DFT results

| formula | symmetry | theory | lowest ω_opt(Γ) (< 0 if imaginary) [cm⁻¹] |
|---|---|---|---|
| Au1 Cu5 Pt6 | Immm | MACE-MPA-0 (machine-learned potential) | 56.05 |
| Hg2 Se1 Te4 Zn3 | R3m | PET-MAD-S 1.6 (machine-learned potential) | 18.37 |
| Co2 Mo1 Si3 Ti3 | Amm2 | PBEsol | 144.9 |
| Rh1 Ti1 Zn1 | P-3m1 | PBEsol | 104.9 |
| As2 Mn1 Y6 | P-62m | MACE-MPA-0 (machine-learned potential) | 61.00 |
| Au4 La1 Mg2 Zn1 | R-3m | PET-OMAD-S (machine-learned potential) | 39.25 |
| La3Co3Sb | P63/m | PBEsol | -51.40 |
| Ge1 Ir1 Se1 | P21 | PBEsol | 96.57 |